Computed values

monoclinic Hf6ZrC3N4 [C2/m, #12], neutral missing nitrogen atom (next to 3 Hf and 3 Zr), 42-atom cell, chemical potentials of the pure elements | r2SCAN (remark: doubtful) | formation energy: 3.57 eV
BaMgAu [P4/nmm], (101) surface, 15.9 Å film | r2SCAN+SOC | surface energy: 0.69 J/m²
orthorhombic TiMo2TaSi4 [Pmm2, #25], tungsten-for-molybdenum substitution (next to 2 Mo, 6 Si and 4 Ta), 1-in-8 replacement | SCAN (remark: doubtful: it includes the strain energy of another functional's geometry) | substitution energy: 0.45 eV
tetragonal TaAg4 [I4/m, #87] | r2SCAN | bulk modulus: 136 GPa
hexagonal Sc3Zn4Si2 (10-10) surface [P-62m, #189], thickness t = 16.7 Å | PET-OMat-S (machine-learned potential) | surface energy: 1.49 J/m²
monoclinic BaZnSn2 [C2/c, #15], gold-for-zinc substitution, 1-in-8 replacement | r2SCAN | density of states within about 0.4 eV of the Fermi level: 0.295 states/eV per atom
In2AlN3 [Cm], neutral N vacancy (site 2 of 6), 36-atom cell | r2SCAN | mean outward shift of the defect site's first shell of neighbours: 0.044 Å | largest shift of a host atom: 0.295 Å
monoclinic CoAu2CuSn4 [P2/m, #10], platinum-for-copper substitution, 1-in-4 replacement | HSE06 | density of states within about 0.4 eV of the Fermi level: 0.344 states/eV per atom
orthorhombic Mg2InBi [Pmmn, #59] | vdW-DF3-opt1 (remark: doubtful: it includes the strain energy of another functional's geometry) | formation energy: -0.10 eV per atom
B3 AlSb, gold-for-aluminum substitution, 1-in-27 replacement | r2SCAN (remark: doubtful: the moment doesn't fit the electron count, so bands are partly filled on this k-mesh) | net spin moment of the cell: 1.25 μB | largest spin moment on one atom: 0.138 μB
Hf4CuZn3 [P4/mmm], (110) surface, 6.8 Å film | r2SCAN | work function: 4.31 eV
monoclinic Sc3InAl3N7 [Cm, #8], zirconium-for-scandium substitution (site 3 of 3), 1-in-9 replacement | MACE-MPA-0 (machine-learned potential) | substitution energy: 0.54 eV
trigonal MoSTe [P3m1, #156], iodine-for-sulfur substitution (site 1 of 3), 1-in-12 replacement | HSE06+D3(BJ) (remark: doubtful: it includes the strain energy of another functional's geometry) | substitution energy: 1.80 eV
MnIr3Al2 [P-3m1], (10-10) surface, 7.3 Å film | HSE06 | calculated band gap: 0.00 eV
hexagonal Na6WP4 [P6_3mc, #186], sulfur-for-phosphorus substitution (7-fold site), 1-in-16 replacement | r2SCAN+D3(BJ)-ATM | net spin moment of the cell: 0.998 μB | largest spin moment on one atom: 0.466 μB
HfNb2N [P4/nmm], (100) surface, 4.9 Å film | HSE06 | density of states within about 0.2 eV of the Fermi level: 0.548 states/eV per atom
hexagonal Na3P (10-10) surface [P6_3/mmc, #194], thickness t = 4.3 Å | PBEsol | surface energy: 0.48 J/m²
tetragonal Nb4Pt5 [I4/mmm, #139] | r2SCAN | density: 15.24 g/cm³ | mean distance to the nearest neighbour: 2.784 Å | lattice constant a: 8.755 Å | lattice constant c: 3.829 Å | mean distance from Nb to its 12 nearest neighbours: 2.867 Å
tetragonal CdSe (001) surface [P4_2/mnm, #136], thickness t = 10.8 Å | PET-MAD-S 1.6 (machine-learned potential) | surface energy: 0.39 J/m²
La4Cu4As3P [Imm2] | r2SCAN | mean distance from As to its 3 nearest neighbours: 2.396 Å
trigonal TaAlSi (0001) surface [P3_212, #153], thickness t = 9.0 Å | PBEsol | surface energy: 2.19 J/m²
SrIr2Ge2 [I4/mmm], (100) surface, 8.4 Å film | HSE06 | density of states within about 0.2 eV of the Fermi level: 0.255 states/eV per atom
rhombohedral V3Cr4 (11-20) surface [R3m, #160], thickness t = 10.1 Å | r2SCAN+rVV10 | density of states within about 0.2 eV of the Fermi level: 0.884 states/eV per atom
cubic MnAl12 [Im-3, #204], zinc-for-aluminum substitution, 1-in-24 replacement | PBEsol | substitution energy: 0.15 eV